DFT results

formula	symmetry	method	remark	result
NdHBr2	P63/mmc	an optimally tuned hybrid (PBE-based)	4f levels left out	calculated difference between the minimum direct gap and the fundamental gap with the optimally tuned hybrid functional 0.05 eV; optimally tuned αSR 32.6 %; Wannier spread Ω of the orbital used for tuning 2.17 Å²
chalcopyrite magnesium germanium phosphide	-	an optimally tuned hybrid (PBE-based, with a spin-orbit correction)	-	calculated difference between the minimum direct gap and the fundamental gap with the optimally tuned hybrid functional 0.00 eV